clean (0001) surface of β-Si₃N₄, C atom (in CH3; bonded to 3 H, and to Si of the surface; one of 2 alike) of reacted AlMe2(OiPr) (split into Al (on N), 2 × CH3 (on Si) and C3H7O (on Si)), adsorbate coverage of 0.67 per nm² / r2SCAN on r2SCAN+rVV10 geometries (remark: the surface is metastable, as it has a lower form; other products may be lower) / ground-state q_Bader(C): -0.72 e / final-state partial charge on C from Bader analysis, including the charge of the core hole: -1.40 e / extra electrons in the adsorbate's Bader volumes with the core hole relative to the ground state (overestimate of charge transfer): 0.25
α-cristobalite SiO₂(101) surface with 4.9 single silanol groups per nm², C atom (in C6H8Ir; bonded to 2 H and 2 C; one of 2 alike) of the adsorbed product of the step O-H* + Ir(MeCp)(chd) → O-Ir(chd)* + MeCpH (chd = 1,3-cyclohexadiene), adsorbate coverage of 0.61 per nm² / r2SCAN on r2SCAN+rVV10 geometries (remark: the product may have lower forms) / ground-state q_Bader(C): 0.07 e / final-state partial charge on C from Bader analysis, including the charge of the core hole: -1.08 e / extra electrons in the adsorbate's Bader volumes with the core hole relative to the ground state (overestimate of charge transfer): 0.11
clean (010) surface of β-Ga₂O₃, C atom (in C6H16NSi; bonded to 3 H and C; one of 4 alike) of reacted SiH3(NiPr2) (split into C6H16NSi (on Ga and O) and H (on Ga)), adsorbate coverage of 0.73 per nm² / r2SCAN on r2SCAN+rVV10 geometries (remark: the surface is metastable, as it has a lower form; other products may be lower) / ground-state q_Bader(C): -0.01 e / final-state partial charge on C from Bader analysis, including the charge of the core hole: -1.10 e / extra electrons in the adsorbate's Bader volumes with the core hole relative to the ground state (overestimate of charge transfer): 0.17 / spread of the C 1s initial-state shifts across like atoms (highest minus lowest): 0.24 eV
bare (100)-oriented silicon surface with asymmetric dimers in a primitive (2×2) pattern, C atom (in C4H12NSi; bonded to 3 H and C; one of 2 alike) of reacted SiH2(NEt2)2 (split into C4H12NSi (on Si) and C4H10N (on Si)), adsorbate coverage of 0.42 per nm² / r2SCAN on r2SCAN+rVV10 geometries (remark: other products may be lower) / ground-state q_Bader(C): 0.05 e / final-state partial charge on C from Bader analysis, including the charge of the core hole: -1.13 e / extra electrons in the adsorbate's Bader volumes with the core hole relative to the ground state (overestimate of charge transfer): 0.23 / spread of the C 1s initial-state shifts across like atoms (highest minus lowest): 0.20 eV